Simulation summary

amorphous In-Zn oxide (In:Zn = 1:1), Zn atom (bonded to 4 O; 3.57 Å from the defect) at an O vacancy with one H 3.6 Å away (charge -1; as H on metal; the missing O was bonded to 1 In and 3 Zn; the metals nearest to the vacant site are In at 2.0 Å, Zn at 2.1 Å, In at 2.4 Å, In at 2.6 Å and Zn at 3.1 Å) / HSE06 on r2SCAN geometries (remark: such values missed their lab check; a learned potential made the glass; it may ionize in a larger cell; metals trap two of the electrons, and in HSE06 such forms are almost never as stable as charge +1) / ⁶⁷Zn quadrupolar coupling constant C_Q: -18.8 MHz
2H-MoS2, complex of oxygen at the sulfur position and tungsten at the molybdenum position (OS–WMo), 2H polytype, at the measured lattice, charge 0, atom: Mo with 1 O at 2.08 Å and 5 S at 2.39 to 2.41 Å, 2.1 Å from the defect / HSE06 ΔSCF on r2SCAN geometries (remark: such values missed their lab check, which had only other elements) / ΔBE(Mo 3d) vs. defect-free bulk: 0.23 eV
glassy Ga2O3, Ga atom (bonded to 4 O at 1.84 to 1.90 Å) (the lower in coupling of 2 such), undefected host, quenched structure no. 7 / r2SCAN with semicore states (remark: such values missed their lab check; a learned potential made the glass; the sign means little, as η is near 1) / ⁷¹Ga C_Q: -16.5 MHz
the reaction Ni(CH2CHCH2)2* → Ni(CH2CHCH2)* + CH2CHCH2* on Ni/Si-terminated NiSi(111) precovered with 5.2 I per nm², 1.16 nm² cell / rev-vdW-DF2 (remark: this method missed its lab check on clean surfaces' barriers; the saddle has no imaginary mode on a rigid slab; the surface itself rearranges) / TS energy vs. gas-phase reactant: -0.69 eV / transition-state destabilisation relative to the clean surface, both energies referenced to the gas (positive = less stable): 1.91 eV
bare (100) facet of NiO, ligand transfer O* + SF4 → O-SF3* + F*, which hands F to a top Ni atom (originally bonded to 5 O), 1.38 nm² surface cell / ωB97M-V//r2SCAN+rVV10 (remark: not checked against measurements; a lower path may exist) / ΔE‡ relative to the adsorbed state: 0.61 eV / saddle-point energy relative to the separated reactants: -0.28 eV / activation energy of the reverse reaction: 0.29 eV / highest overall barrier between any state and a later state on the energy profile: 0.61 eV
GaN, complex of aluminum at the gallium position and lithium at the gallium position (AlGa–LiGa), charge -1, spin 1/2, about C1 symmetry, nucleus: Ga with 4 N at 1.93 to 1.96 Å, 1.94 Å from the atom with the most spin, the lower in isotropic coupling's size of 2 such / r2SCAN on HSE06 geometries / ⁶⁹Ga quadrupolar coupling constant C_Q: 14.6 MHz / ∫(ρ↑ − ρ↓) dV over the atom's Voronoi cell: -0.007 electrons
gaseous SeCl(OMe), name: chloro(methoxo)selenium / binary-encounter-Bethe (BEB) theory on G0W0 levels//ωB97X-D3(BJ) (remark: not checked against measurements) / ⟨σ_ion v⟩ for Maxwellian electrons at kT_e = 2 eV: 3.8e-16 m³/s / ⟨σ_ion v⟩ for Maxwellian electrons at kT_e = 3 eV: 2.8e-15 m³/s / ⟨σ_ion v⟩ for Maxwellian electrons at kT_e = 5 eV: 1.8e-14 m³/s / ⟨σ_ion v⟩ for Maxwellian electrons at kT_e = 10 eV: 8.8e-14 m³/s
Al(CH3) on NiAl(110), Al/Ni-terminated, precovered with Al(CH3) at 5.3 nm⁻², surface cell area 0.94 nm² / rev-vdW-DF2 (remark: this method missed its lab check on clean surfaces) / formation energy referenced to solid Al and gas-phase CH4 and H2: -0.36 eV / weakening of adsorption relative to the clean surface (positive if weaker): -0.05 eV
AlN, complex of hafnium at the aluminum position and titanium at the aluminum position (HfAl–TiAl), charge -1, spin 3/2, about C1 symmetry, nucleus: N with 4 Al at 1.87 to 1.92 Å, 3.53 Å from the atom with the most spin / PBEsol on HSE06 geometries (remark: the ground state is unsure) / ¹⁴N isotropic hyperfine coupling constant: 5.50 MHz / ¹⁴N anisotropic hyperfine constant b (A∥ = a + 2b): 0.44 MHz / ¹⁴N NQCC: -0.19 MHz / ∫(ρ↑ − ρ↓) dV over the atom's Voronoi cell: 0.044 electrons
cubic BN, complex of sulfur at the nitrogen position and a boron vacancy (SN–VB), charge -1, spin 1/2, about C3v symmetry, nucleus: B with 4 N at 1.49 to 1.58 Å, 2.83 Å from the atom with the most spin, mean of 6 alike / r2SCAN on HSE06 geometries (remark: in a test radical the isotropic part was over 25% off the all-electron value) / a_iso(¹¹B): -5.81 MHz / dipolar hyperfine coupling T of ¹¹B (A∥ = a_iso + 2T): 0.91 MHz
mono-H-terminated diamond(100)-(2×1) with one H per dimer atom, etch step (*C)2(*CH)CH + NF2(g) → (*C)2(*CH)C• + NHF2(g) (NF2• taking H), 1.01 nm² surface cell / r2SCAN+rVV10 (remark: this method missed its lab check on barriers; semilocal DFT tends to lower or remove radicals' barriers) / intrinsic activation barrier (referenced to the adsorbed reactants): 0.96 eV / saddle-point energy relative to the separated-reactant asymptote: 0.82 eV / overall E_a (max. rise from any state to a later one, incl. desorption): 1.46 eV
bixbyite In2O3 (Ia-3), W on In's site next to a vacancy of In, charge +1, spin 1/2, on the In site with 6 O at a mean 2.18 Å and the In site with 6 O at a mean 2.19 Å, about C1 symmetry, nucleus: O with 3 In at 2.16 to 2.30 Å, with the most spin / r2SCAN on HSE06 geometries (remark: this charge is never the stable one) / ¹⁷O quadrupolar coupling constant C_Q: -12.4 MHz / ∫(ρ↑ − ρ↓) dV over the atom's Voronoi cell: 0.793 electrons
C-type Y2O3, antimony at the yttrium position (SbY), charge +1, spin 1/2, on the Y site with 6 O at a mean 2.28 Å, about C3 symmetry, nucleus: Y with 6 O at 2.27 to 2.31 Å, 5.3 Å from the atom with the most spin, mean of 3 alike / r2SCAN on HSE06 geometries (remark: this charge is never the stable one) / ∫(ρ↑ − ρ↓) dV over the atom's Voronoi cell: 0.001 electrons
gas-phase dissociation Ru(vtms)(CO)3 → Ru(CO)3 + SiMe3(vinyl), vtms: vinyltrimethylsilane / B2GP-PLYP-D3(BJ)//ωB97X-D3(BJ) (remark: not checked against measurements) / BDE(0 K): 1.84 eV
HfZrO4 (Pc, No. 7), strontium at the hafnium position (SrHf), total magnetic moment 2 μB for q = +2 and 1 μB for q = +1 / DFT (r2SCAN) (remark: the same atoms are lower as another defect; the host itself traps this carrier about as well; this method missed its lab check) / (2+/+) charge transition level above the VBM: 0.01 eV / (2+/+) charge transition level below the CBM: 4.45 eV
Mn substituted for Si at the coincidence interface of tetragonal MoSi2(110) and the O-terminated α-quartz SiO2(0001) surface, substituting for Si 0.2 Å from the interface plane, towards the SiO2, one solute atom per 1.59 nm², matched at 9:7 surface cells, rotated by 19°, SiO2 strained by 4.4% and 4% / DFT (r2SCAN) (remark: not checked against measurements; an idealized interface, with no sites tried inside the SiO2; the partner has distorted) / E_seg relative to a substitutional site in bulk MoSi2 (negative if bound): -0.93 eV